Crystal	Space group	Case	Functional	Remark	Result
tetragonal AlNiCo₂ (100) surface	I4̄m2, No. 119	9.1 Å thick layer	hybrid DFT (HSE06)	doubtful: it includes the strain energy of another functional's geometry	surface energy 1.75 J/m²
cubic TiZrHf₆N₂	Fm3̄m, No. 225	-	MS-B86bl	-	E_form -0.67 eV atom⁻¹